Simulation summary

Q: What does r2SCAN+rVV10 give for CuGaO₃ (R-3)?
A: The cell volume per atom is 10 Å³ per atom.

Q: What does r2SCAN give for Ba₂LaBiO₆ (R-3)?
A: The crystallographic density Dx is 6.99 g/cm³, the decomposition energy (negative if stable) is -65 meV per atom and the E_coh per atom is 5.31 eV per atom.

Q: What does PBE give for MgGa₃ (Pm-3m)?
A: The cell volume per atom is 19 Å³ per atom.

Q: What does PBE give for CaSeO₃ (Pnma)?
A: The magnetization M is 0.0 Bohr magnetons per atom.

Q: What does r2SCAN give for LuZr₃C (Pm-3m)?
A: The computed band gap is 0.0 eV.

Q: What does r2SCAN give for KBaW₂O₆ (P4/mmm)?
A: The bulk modulus K is 211 GPa.

Task: estimate the r2SCAN result for KSrNb₂O₆ (P4/mmm).
Answer: crystallographic density Dx 5.24 g/cm³, decomposition energy (negative if stable) -36 meV per atom, E_coh per atom 6.24 eV per atom and density of states at the Fermi level 0.18 per eV per atom

Task: estimate the r2SCAN+rVV10 result for Sn₂Mo₃O₈ (P3m1).
Answer: E_f -1.8 eV per atom

Q: What does r2SCAN give for TiNbC2 (R-3m)?
A: The magnetization M is 0.0 Bohr magnetons per atom.

Task: estimate the r2SCAN result for Cu₃O₄ (P4/m).
Answer: E_f -0.6 eV per atom

Task: estimate the r2SCAN result for Ca₃Fe₂O₆ (I4/mmm).
Answer: crystallographic density Dx 4.01 g/cm³, decomposition energy (negative if stable) 31 meV per atom and E_coh per atom 5.50 eV per atom

Task: estimate the r2SCAN+U result for Fe₂O₂Cl (C2/m).
Answer: maximum local magnetic moment 3.75 Bohr magnetons, saturation magnetization 0.00 T and FM stabilisation energy against the most favourable competing order -127 meV per magnetic atom